Simulation summary

r2SCAN+rVV10 gives a surface Ru atom (bonded to 9 Ru, and to N of the adsorbate; 0.1 Å above the adsorbate-free surface's top heavy atom) beside intact adsorbed tBuNH2 on bare Ru(0001) (coverage 0.99 per nm²) a shortest bond length Ru-Ru of 2.62 Å, a longest bond length Ru-Ru of 2.74 Å and a bond length Ru-N (to the adsorbate) of 2.22 Å.